a-In–Ga–Zn–O with cation ratio In:Ga:Zn = 2:3:1, O atom (bonded to 1 In and 2 Ga; 2.84 Å from the defect) at an O vacancy (charge 0; the missing O was bonded to 1 In, 1 Ga and 1 Zn; nearest metals Ga at 1.4 Å, Zn at 2.0 Å, In at 2.0 Å, In at 3.3 Å and Zn at 3.4 Å) by HSE06 on r2SCAN geometries (remark: such values missed their lab check; a learned potential made the glass) -> ¹⁷O C_Q 6.68 MHz